Calculated properties

We ran r2SCAN+D3(BJ)-ATM on InZnZrHf (I4/mmm) (at 10 gigapascals) and found that its density of states within about 0.2 eV of the Fermi level is 0.722 states/eV per atom.